First-principles data

* Li4SrBi2 (space group C2/m): GGA-PBEsol lattice parameter a 8.282 Å, length of lattice vector b 4.788 Å, lattice parameter c 8.910 Å, density ρ 5.272 g/cm3, average nearest-neighbor distance ⟨dNN⟩ 2.907 Å, average distance from Sr to its 14 nearest neighbors 3.576 Å
* InAgCa₂ (space group No. 51): HSE (remark: doubtful: it includes the strain energy of another functional's geometry) ΔEf -0.36 eV/atom
* SrCaGe2N2 (space group P21/m): GGA-PBEsol lattice parameter a 7.285 Å, length of lattice vector b 3.706 Å, lattice parameter c 7.462 Å, density ρ 4.962 g/cm3, average nearest-neighbor distance ⟨dNN⟩ 2.040 Å, angle between the a and c axes of the conventional cell 90.17 °
* V7Pt (space group I4/mmm), (100) surface, 8.4 Å film: HSE (remark: doubtful: it includes the strain energy of another functional's geometry) specific surface energy 2.92 J m-2
* Hf3ZrN4O2 (space group Amm2): MACE-MPA-0 (machine-learned potential) transverse sound velocity vt of the polycrystalline aggregate 2.271 km s⁻¹, Debye temperature from elastic wave velocities 292.8 K
* Cd3ZnS2Te2 (space group P3m1), neutral Zn vacancy, 32-atom cell, from the pure elements: PET-OMat-S (machine-learned potential) formation energy E_f 2.45 eV
* Pt3Ag2 (space group P-3m1), (10-10) surface, 9.5 Å film: PET-MAD-S 1.6 (machine-learned potential) specific surface energy 1.69 J m-2
* NiAl2O4 (space group I41/amd), Si substituting for O, 1 in 16: r²SCAN D(E) averaged from about 0.4 eV below to about 0.4 eV above EF 0.070 states/eV per atom, spin polarization near the Fermi level -97.30 %, total magnetic moment per cell 4 Bohr magnetons, largest local magnetic moment (spin contribution) 1.569 Bohr magnetons
* Ga₃BNAs₃ (space group No. 1): LDA D(E) averaged from about 0.4 eV below to about 0.4 eV above EF 0.109 states/eV per atom
* Al₂PtIr₂MnHf₂ (space group No. 115): vdW-DF3-opt1 mean atomic volume 15.2 Å^3/atom
* rock-salt TaC (space group Fm-3m), Cu substituting for Ta, 1 in 16: HSE (remark: doubtful) ΔE_sub 4.85 eV
* Mn3Sn2S2 (space group R-3m), neutral S vacancy, 28-atom cell: TM total magnetic moment per cell 20 Bohr magnetons, largest local magnetic moment (spin contribution) 1.847 Bohr magnetons
* PtLa₈As₃Te₄ (space group No. 166), bromine atom occupying a tellurium lattice site (site 1 of 2), on 1 of 8 sublattice sites: r²SCAN ΔE_sub 0.19 eV
* Co₃Ta (space group No. 194): GGA-PBEsol lattice parameter a 5.100 Å, lattice parameter c 4.101 Å, density ρ 12.86 g/cm3, average nearest-neighbor distance ⟨dNN⟩ 2.451 Å, min. internuclear distance 2.418 Å; vs lab value: Co3Ta (α, Cu3Au type, Pm-3m): density 12.25 g/cm³ (X-ray density, metastable phase, X-ray diffraction)
* MnVCa₂O₇ (space group No. 8), neutral oxygen vacancy (site 1 of 5), supercell of 33 atoms: HSE mean radial shift ⟨Δr⟩ of the defect's first neighbours (negative if inward) 0.146 Å, largest displacement of a host atom 0.734 Å
* CuTeSe (space group No. 198), (110) facet, film thickness 8.9 Å: rev-vdW-DF2 (remark: doubtful: it includes the strain energy of another functional's geometry) specific surface energy 0.47 J m-2